First-principles data

At the DFT (r2SCAN) level, NpTl5O6 (space group C2/m) shows a calculated band gap of 0.98 eV.
According to hybrid DFT (HSE06), MnSr3N3 (space group Cmcm) has a calculated band gap of 1.39 eV.